Simulation summary

According to r²SCAN+U, TbNi(SO4)(OH)3 in P2_12_12_1, No. 19 has a site moments without 4f moments (Ni) of 1.71 μB. At the r²SCAN+rVV10 level, La4Bi2AsSe in P2/m, No. 10 shows a shear modulus of 35.8 GPa, a Young's modulus of 90.2 GPa, a Poisson ratio of 0.26, a density of 7.23 g/cm³, a hydrostatic bulk modulus of 62.6 GPa and a universal anisotropy index of 1.5.